First-principles data

compound, case, theory, remark, core-level Al 2p3/2 binding-energy shift (relative to the substrate's own line) [eV], initial-state part of the Al 2p3/2 shift (relative to the substrate's own line) [eV], final-state (screening) part of the Al 2p3/2 shift (relative to the substrate's own line) [eV]
hydroxylated α-Al₂O₃(11̄02) surface with 4.1 terminal and 4.1 bridging OH groups per nm², "surface Al atom (bonded to 6 O; 1.7 Å below the adsorbate-free surface's top heavy atom) beside reacted HBr (split into Br (on Al) and H (on O)), areal coverage of 0.82 per square nanometer", r2SCAN ΔSCF on r2SCAN+rVV10 geometries, "its lab check passed, but had no case like this; other products may be lower", 0.29, 0.05, 0.24